Simulation summary

Within r²SCAN, Cu1 Ni2 Ti1 [I4/mmm, no. 139] is found to have a K_0 of 195 GPa. Within GGA-PBEsol, Ba16 Cs1 O16 [Cmmm, no. 65] is found to have a K_0 of 20 GPa. Within GGA-PBEsol, Ge3 Sc1 [Cmcm, no. 63] is found to have a K_0 of 89 GPa. Within r²SCAN+rVV10, Ca1 F4 La2 O2 [I4/mmm, no. 139] is found to have a K_0 of 107 GPa. Ag1 Ti1 V5 W3 [Pmma, no. 51] was studied in r²SCAN, where its K_0 equals 190 GPa. Nb3 O8 Tl1 [Immm, no. 71] was studied in r²SCAN, where its K_0 equals 72 GPa. Cu1 Hf1 Hg1 Li1 O4 [P2/c, no. 13] was studied in r²SCAN, where its K_0 equals 71 GPa. beta-Zn(OH)Cl was studied in r²SCAN+rVV10, where its K_0 equals 50 GPa. Within r²SCAN, Pt1 Si2 [Fm-3m, no. 225] is found to have a K_0 of 169 GPa. Hf2 La2 O5 S2 [I4/mmm, no. 139] was studied in r²SCAN, where its K_0 equals 131 GPa. Within r²SCAN, C4 In3 Ta6 [P-3m1, no. 164] is found to have a K_0 of 191 GPa. Li2Sm2Ge3 [Cmcm] was studied in r²SCAN, where its K_0 equals 69 GPa.